Au₂Pt₄Cd₅Mg (I4/mmm, no. 139)
functional: PET-OMat-S (machine-learned potential)
ΔE_f: -0.36 eV/atom

V3Cu4 (P6/mmm)
functional: vdW-DF-cx
ΔE_f: 0.23 eV/atom

Al₃MgBa (I4̄m2, no. 119)
functional: OFR2
ΔE_f: -0.25 eV/atom

SnCsH (P2₁/m, no. 11)
functional: r²SCAN
ΔE_f: -0.29 eV/atom

Rb3Ag3Sb2 (R-3m)
functional: r2SCAN+SOC
ΔE_f: -0.42 eV/atom

K3O4Cl (I4/mmm)
functional: HSE
ΔE_f: -0.85 eV/atom

In5P3Sb2 (I-4m2)
functional: r²SCAN
ΔE_f: -0.27 eV/atom

InB3P3Sb (P3m1)
functional: GGA-PBEsol
ΔE_f: 0.15 eV/atom